{"formula": "ScTiRu4AlSi", "sg": "P4/mmm", "xc": "r2SCAN", "signed spin polarisation of the current (majority +, minority −) [%]": 0.00, "lowest Drude plasma frequency in any crystal direction [eV]": 4.28, "ωp (maximum over directions) [eV]": 4.34, "bulk resistivity times mean free path, ρ0λ [10⁻¹⁶ Ω m²]": 9.8, "resistivity times electron mean free path along the axis where the product is smallest [10⁻¹⁶ Ω m²]": 9.4, "product of bulk resistivity and mean free path along the least favourable axis [10⁻¹⁶ Ω m²]": 10.0}
{"formula": "LiMgCd3InO6", "sg": "Fdd2", "xc": "r2SCAN", "density [g cm⁻³]": 6.79, "signed distance to the hull of all other phases (positive above) [meV per atom]": 50, "cohesive energy (E_coh) [eV per atom]": 3.87}